| Compound | Symmetry | System | Method | Remark | Result |
|---|---|---|---|---|---|
| tetragonal HfPt₂Au (110) surface | P4/mmm | 7.3 Å thick | r²SCAN+SOC | - | density of states within about 0.2 eV of the Fermi level 0.406 states/eV per atom |
| orthorhombic Ru₂PtCuAl₂ (100) surface | Cmmm | 8.3 Å thick | DFT-LDA | - | density of states within about 0.2 eV of the Fermi level 1.019 states/eV per atom |
| orthorhombic TiW | Cmme | - | DFT-LDA | - | density of states within about 0.2 eV of the Fermi level 1.379 states/eV per atom; mean Fermi velocity 2.973 10⁵ m/s |
| tetragonal Ru₂PtGa₃ (110) surface | P4/mmm | 8.6 Å thick | r2SCAN meta-GGA | - | density of states within about 0.2 eV of the Fermi level 0.684 states/eV per atom |
| tetragonal Ca₄LaSe₅ (100) surface | I4/mmm | 8.3 Å thick | HISS | doubtful | density of states within about 0.2 eV of the Fermi level 0.252 states/eV per atom |
| cubic HfRuFeGa (110) surface | F-43m | 4.3 Å thick | HISS | - | density of states within about 0.2 eV of the Fermi level 0.318 states/eV per atom; spin polarisation near the Fermi level 1.52 %; largest spin moment on one atom 3.209 μB |
| VRuAg2 | P4/nmm | - | r²SCAN+SOC | - | density of states within about 0.2 eV of the Fermi level 0.492 states/eV per atom |
| SrLaO4 | Cm | (010) surface, 4.1 Å film | HISS | - | density of states within about 0.2 eV of the Fermi level 0.647 states/eV per atom |